Simulation summary

We ran HSE06 on Ba8Sn3GeP8 (P1) (remark: doubtful: it includes the strain energy of another functional's geometry) and found that its energy of mixing from Ba2GeP2 and Ba2SnP2 in the P21/c structure is 4.352 meV/atom. When Ba4SnGeP4 (P2_1) is calculated with rMS-RPBEl (remark: doubtful: it includes the strain energy of another functional's geometry), the energy of mixing from Ba2GeP2 and Ba2SnP2 in the P21/c structure is 6.866 meV/atom.